{"formula": "C10H23NO4", "sg": "P-1", "xc": "DFT-HSE06", "computed minimum direct band gap [eV]": 5.20, "computed band gap including spin-orbit coupling [eV]": 5.20}
{"formula": "Cs2NaPCl6", "sg": "Fm-3m", "xc": "DFT-HSE06", "computed minimum direct band gap [eV]": 3.66, "computed band gap including spin-orbit coupling [eV]": 3.45}